Computed values

Mg3CdO4 [P2/m]
functional: DFT-LDA
CBM effective mass: 0.25 m₀

magnesium germanium nitride [No. 160]
functional: DFT-LDA
average volume per atom: 11.6 Å^3/atom